DD-RSH-CAM run on ordered Mg0.5Zn0.5Se in P-4m2, No. 115, Ti_Zn center, ordered alloy (remark: this method missed its lab check on levels) finished: zero phonon line (hole capture at charge 0) = 1.94 eV, relaxation energy (hole capture at charge 0) = 0.46 eV, mean phonon energy (hole capture at charge 0) = 29 meV, lower bound on the Huang Rhys factor (hole capture at charge 0) = 15.8, classical barrier to nonradiative capture (hole capture at charge 0) = 1.21 eV, emission peak if radiative (hole capture at charge 0) = 1.48 eV